orthorhombic LaIn5 (Immm) was studied in r²SCAN, where its shear modulus equals 23 GPa and its Young's modulus equals 59 GPa. monoclinic HfZrC (C2/m) was studied in GGA-PBEsol, where its shear modulus equals 75 GPa and its Young's modulus equals 189 GPa. rhombohedral LiMgH3 (R3c) was studied in r²SCAN+rVV10, where its shear modulus equals 36 GPa and its Young's modulus equals 84 GPa. Within r²SCAN, rhombohedral Ba2NF (R-3m) is found to have a shear modulus of 25 GPa and a Young's modulus of 65 GPa. Within r²SCAN, tetragonal KCaP (P4/nmm) is found to have a shear modulus of 12 GPa and a Young's modulus of 32 GPa. Ga2VO4 (P4122) was studied in r²SCAN+U, where its shear modulus equals 83 GPa and its Young's modulus equals 220 GPa. double perovskite Ba2NiWO6 was studied in r²SCAN, where its shear modulus equals 76 GPa and its Young's modulus equals 195 GPa. Ag2BeSnSe4 (I-42m) was studied in r²SCAN+rVV10, where its shear modulus equals 17 GPa and its Young's modulus equals 47 GPa. Within r²SCAN, Hf2TiO6 (P42/mnm) is found to have a shear modulus of 112.1 GPa and a Young's modulus of 289 GPa. tetragonal Sr2Co4GaSi3 (P4mm) was studied in r²SCAN, where its shear modulus equals 61 GPa and its Young's modulus equals 145 GPa. Within r²SCAN+U, Y2Te5O13 (P-1) is found to have a shear modulus of 28 GPa and a Young's modulus of 68 GPa. Within r²SCAN, HfZrN2 (R-3m) is found to have a shear modulus of 160 GPa and a Young's modulus of 400 GPa. Within r²SCAN, orthorhombic Ta3BeB3 (Cmcm) is found to have a shear modulus of 223 GPa and a Young's modulus of 526 GPa. orthorhombic LiMn2N3 (Cmc2_1) was studied in r²SCAN, where its shear modulus equals 40 GPa and its Young's modulus equals 107 GPa. orthorhombic MnGaB (Cmcm) was studied in r²SCAN, where its shear modulus equals 78 GPa and its Young's modulus equals 191 GPa. tetragonal ZnAl2GeN4 (I-42m) was studied in r²SCAN+rVV10, where its shear modulus equals 116 GPa and its Young's modulus equals 293 GPa.